## monoclinic MnVO$_{4}$ [P2$_{1}$/c]
r²SCAN+rVV10 results
density: 4.96 g/cm³
cohesive energy: 5.69 eV/atom
states at Fermi level: 0.13 per eV per atom